Simulation summary

HfCo4Ge6 (space group I-42m), (001) surface, 8.5 Å film | PBEsol | electronic DOS in a window of about ±0.2 eV centered on the Fermi energy 0.522 states/eV per atom
Au3Cu2, (001) surface slab, approximately 13 Å in thickness, {111}-oriented in the parent tetragonal frame, palladium in place of the outermost gold | vdW-DF3-opt2 | electronic DOS in a window of about ±0.2 eV centered on the Fermi energy 0.316 states/eV per atom